{"compound": "NbReS₆W", "system": "two-dimensional (2D) nanosheet, +3.6% biaxial strain in its plane", "method": "PET-OMAD-S+D3(BJ) (machine-learned potential)", "energy relative to the unstrained cell [meV/atom]": 33.96, "mean in-plane stress, positive in tension [N/m]": 4.975}
{"compound": "rhombohedral B₂BaO₆Zr", "space_group": "R3̄", "system": "+2% biaxial strain in the (0001) plane", "method": "PBEsol", "strain normal to the (0001) plane [%]": -2.851}
{"compound": "trigonal As₂Ge₂O₅", "space_group": "P3̄m1", "system": "on the lattice of Ge2V2O5", "method": "vdW-DF", "computed band gap [eV]": 0.00}
{"compound": "tetragonal gadolinium vanadate", "space_group": "I4₁/amd", "system": "-1% biaxial strain in the (001) plane", "method": "PBE", "strain normal to the (001) plane [%]": 0.589}